Computed values

We ran DFT-r2SCAN on tetragonal Pt₄Sr₂LiGe₃ (space group P4̄m2, #115) and found that its wavelength of the dip in reflectivity is 420 nm and its reflectance R(λ_dip) is 37 %.
When monoclinic Eu₂CmTaO₆ (space group P2₁/c, #14) is calculated with DFT-r2SCAN, the formation energy is -3.32 eV per atom.
We ran DFT-r2SCAN on trigonal PaIn₂Ba₃O₉ (space group P3̄m1, #164) and found that its mean Bader charge on barium atoms is 1.60 e, its mean Bader charge on indium atoms is 1.97 e, its mean Bader charge on protactinium atoms is 2.89 e and its mean Bader charge on oxygen atoms is -1.29 e.
We ran r²SCAN+rVV10 on triclinic C₃₄H₃₂N₂O₄ (space group P1̄, #2) and found that its mean Bader charge on carbon atoms is 0.10 e, its mean Bader charge on hydrogen atoms is 0.13 e, its mean Bader charge on oxygen atoms is -1.29 e and its mean Bader charge on nitrogen atoms is -1.19 e.
When orthorhombic In₂Zr₅Sc (space group Pbam, #55) is calculated with DFT-r2SCAN, the unscreened free-electron (Drude) plasma energy is 2.72 eV, the unscreened plasma energy (minimum over polarisation directions) is 2.48 eV, the position of the lowest plasmon resonance is 15.68 eV, the plasmonic quality factor −ε_1/ε_2 at 633 nm is 0.30, the α_s (opaque sample) is 38 % and the luminous transmittance of a 10 nm thick film is 25 %.
We ran DFT-r2SCAN on cubic Co₄ZnSe₈ (space group F4̄3m, #216) and found that its incompressibility is 70 GPa.
When triclinic C₂₆H₃₀N₄S₄ (space group P1̄, #2) is calculated with r²SCAN+rVV10, the per-atom electron population of the occupied S(3p) states is 3.8 and the normalized first moment of the occupied S 3p projected density of states about the VBM is -3.81 eV.
We ran DFT-r2SCAN on trigonal Ga₂Au₂ScCa (space group P3̄m1, #164) and found that its shortest Au–Ga distance is 2.58 angstrom, its shortest Sc–Au distance is 2.96 angstrom and its shortest Ca–Ga distance is 3.29 angstrom.
We ran r²SCAN+U on Sr2FeF6 (space group P21/c) and found that its strontium electric field gradient (V_zz) is -4.11 ×10²¹ V/m², its EFG asymmetry parameter η at the Sr site is 0.59, its absolute value of eQV_zz/h at the strontium nucleus is 30.3 MHz, its maximum strontium nuclear quadrupole resonance (NQR) frequency is 4.90 MHz, its iron electric field gradient (V_zz) is 16.9 ×10²¹ V/m² and its EFG asymmetry parameter η at the Fe site is 0.18.
We ran DFT-r2SCAN on rhombohedral InNi₈Ca₃ (space group R3m, #160) and found that its magnetic moment per atom is 0.10 μ_B/atom.
When tetragonal Ga₃Pt₄MnLa₂ (space group P4̄m2, #115) is calculated with DFT-r2SCAN, the Fermi-level density of states g(E_F) in the presence of SOC is 0.63 per eV per atom.
We ran DFT-r2SCAN on tetragonal NiNbTi₂ (space group P4/mmm, #123) and found that its formation energy is -0.15 eV per atom.
We ran DFT-r2SCAN on cubic Co₃Si (space group Fm3̄m, #225) and found that its optical reflectivity R at 450 nm is 48 %, its optical reflectivity R at 550 nm is 64 %, its optical reflectivity R at 633 nm is 50 % and its optical reflectivity R at 650 nm is 49 %.
When rhombohedral MnCsCl₃ (space group R3̄m, #166) is calculated with r²SCAN+U+rVV10, the B/G is 1.80, the longitudinal wave velocity is 3.48 km/s, the transverse sound velocity is 1.97 km/s, the Debye velocity is 2.19 km/s, the Debye temperature is 216 K and the minimum lattice thermal conductivity is 0.45 W m-1 K-1.
When L21 GaTaFe₂ is calculated with DFT-r2SCAN, the CIE L* is 74, the CIELAB red-green coordinate a* is 1, the color parameter b* is 2 and the C* (CIELAB color) is 2.
We ran DFT-HSE06 on CsPtO3 (space group P63/mmc) and found that its largest magnitude of the magnetisation integrated over one Pt-centred atomic sphere is 0.28 μ_B and its largest magnitude of the magnetisation integrated over one O-centred atomic sphere is 0.26 μ_B.
When ZrCo2B2 (space group I4/mmm) is calculated with DFT-r2SCAN, the mean atomic volume is 10.2 Å³/atom.
We ran DFT-r2SCAN on monoclinic Ru₂V₅ (space group C2/m, #12) and found that its incompressibility is 245 GPa.
We ran DFT-r2SCAN on tetragonal CoFeYGe₂ (space group I4̄m2, #119) and found that its density is 7.06 g/cm³.
When trigonal CaBa₃Te₂O₉ (space group P3̄m1, #164) is calculated with DFT-r2SCAN, the α_s (opaque sample) is 78 %, the luminous transmittance of a 10 nm thick film is 91 %, the width of the hyperbolic frequency range is 0.00 eV and the average imaginary part of the interband relative permittivity (800–2500 nm) is 6.7.
We ran DFT-HSE06 on trigonal Al₂Ga₄O₉ (space group P3̄c1, #165) and found that its calculated VBM–CBM gap is 5.56 eV.
We ran r²SCAN+rVV10 on orthorhombic ThCuTlSe₃ (space group Cmcm, #63) and found that its splitting of the top two valence bands is 0.00 eV.
We ran DFT-HSE06 on NaAc2NbO6 (space group P21/c) and found that its calculated VBM–CBM gap is 5.11 eV.
We ran DFT-r2SCAN on monoclinic Pd₃Mn₂Mg (space group P2/m, #10) and found that its PDOS(E_F) of manganese 3d orbitals per eV per atom of Mn is 0.099 and its PDOS(E_F) of palladium 4d orbitals per eV per atom of Pd is 0.058.
We ran DFT-r2SCAN on orthorhombic Zn₄Mg₉Y₁₁ (space group Cmmm, #65) and found that its zinc electric field gradient (V_zz) is -1.85 ×10²¹ V/m², its EFG asymmetry parameter η at the Zn site is 0.42, its absolute value of eQV_zz/h at the zinc nucleus is 5.45 MHz and its maximum zinc nuclear quadrupole resonance (NQR) frequency is 1.58 MHz.
We ran DFT-r2SCAN on tetragonal Ru₄NbTi₅ (space group P4/mmm, #123) and found that its PDOS(E_F) of titanium 3d orbitals per eV per atom of Ti is 0.51, its PDOS(E_F) of niobium 4d orbitals per eV per atom of Nb is 0.90 and its PDOS(E_F) of ruthenium 4d orbitals per eV per atom of Ru is 0.14.
When La2Rh2Al (space group Immm) is calculated with DFT-r2SCAN, the mean atomic volume is 22.3 Å³/atom.
When triclinic C₁₅H₁₅MnN₄O₅ (space group P1̄, #2) is calculated with DFT-HSE06, the calculated VBM–CBM gap is 4.67 eV.
We ran DFT-HSE06 on monoclinic TcLa₄Cl₅ (space group C2/m, #12) and found that its calculated VBM–CBM gap is 0.00 eV.
We ran DFT-r2SCAN on orthorhombic Zn₁₁Nd₃ (space group Immm, #71) and found that its unscreened free-electron (Drude) plasma energy is 3.50 eV, its unscreened plasma energy (minimum over polarisation directions) is 2.81 eV, its position of the lowest plasmon resonance is 13.03 eV, its plasmonic quality factor −ε_1/ε_2 at 633 nm is 0.29, its α_s (opaque sample) is 37 % and its luminous transmittance of a 10 nm thick film is 21 %.
We ran DFT-r2SCAN on MoP2O6(P2O7) (space group P212121) and found that its formation energy is -2.06 eV per atom.
When monoclinic C₆H₆N₆O₃ (space group P2₁/m, #11) is calculated with DFT-r2SCAN, the bandgap (r2SCAN, SOC not included) is 2.42 eV.